MgIn2S4 (Imma), carriers: holes
functional: a thermal average over PBEsol's bands (fitted to HSE06's, with spin-orbit coupling)
remark: not converged
holes' conductivity mass on HSE06's bands: 1.664 mₑ

AgAs3 (R-3m)
functional: PBEsol
phonon-limited resistivity at 300 K along the best direction: 19.84 μΩ cm
ratio of the highest to the lowest resistivity by direction: 1.10
phonon-limited resistivity at 77 K by Ziman's formula: 4.18 μΩ cm
rise of the phonon-limited resistivity with temperature at 300 K: 0.345 % per K
Drude lifetime of the electrons at 300 K: 3.6 fs
plasma energy in PBEsol: 8.18 eV